Simulation summary

WZnAl2 (I-4m2) by PBEsol+SOC -> mean density of states in a window of roughly ±0.2 eV centred on EF 0.136 states/eV per atom
SrMn2Sn2 (I4/mmm) by r2SCAN -> mean density of states in a window of roughly ±0.2 eV centred on EF 0.263 states/eV per atom, maximum site-projected spin moment 4.034 μ_B